{"formula": "hexagonal CsScS₂", "sg": "P6₃/mmc", "xc": "PET-OMAD-S+D3(BJ) (machine-learned potential)", "bulk modulus K [GPa]": 56}
{"formula": "cubic RhPt", "sg": "Pm-3m", "xc": "TPSS", "average volume per atom [Å3/atom]": 14.9}
{"formula": "rhombohedral Zn₂HfSnO₆", "sg": "R3", "xc": "HSE06", "calculated band gap E_g [eV]": 4.26}
{"formula": "tetragonal Co₄Al₃Sn", "sg": "P4/mmm", "case": "at the lattice parameters of Co₄Al₃Ge", "xc": "PBEsol", "remark": "without LO-TO splitting", "highest phonon wavenumber at q = 0 (without LO–TO splitting) [cm-1]": 445}